- ThTi2O6 (C2/c), -0.5% uniaxial strain along [010]: GGA-PBEsol mean electron effective mass 2.68 electron masses
- OSr, 2D sheet: GGA-PBE mean electron effective mass 0.82 electron masses
- alpha-BaO₈P₂Sn, +2.4% [001] uniaxial strain, lateral dimensions fixed: GGA-PBEsol mean electron effective mass 0.65 electron masses
- Br₈HfTi (#3): PBE+D3(BJ) (remark: doubtful) mean electron effective mass 3.36 electron masses
- ScAlO3 (I4/mcm), at 4 GPa: GGA-PBEsol mean electron effective mass 1.16 electron masses
- GeLaO₈SiTa (#119), +1.5% (100) biaxial strain, out-of-plane dimension fixed: GGA-PBEsol (remark: doubtful) mean electron effective mass 2.07 electron masses
- BaHf₃O₉Sr₂ (#164): r²SCAN mean electron effective mass 0.48 electron masses
- LaO₃Y (#156), biaxially strained by +2.4% in the (0001) plane: TPSS mean electron effective mass 0.99 electron masses
- HT-CoLiO₂, -1.5% (112̄0) biaxial strain, out-of-plane dimension fixed: GLLB-SC mean electron effective mass 1.76 electron masses
- SiO2 (Cc), +3% uniaxial strain along [010], other dimensions held: GGA-PBE mean electron effective mass 0.56 electron masses [observed: SiO2 (amorphous): electron mass = 0.5 m_e (film, tunnelling effective mass, thermally grown thin oxide, Fowler-Nordheim tunnelling)]
- GeSi5N8 (Pm): GFN1-xTB (tight binding) mean electron effective mass 0.88 electron masses
- Li₂NbPS₆ (#146), -1% axial strain in the [11̄00] direction: optB88-vdW mean electron effective mass 1.33 electron masses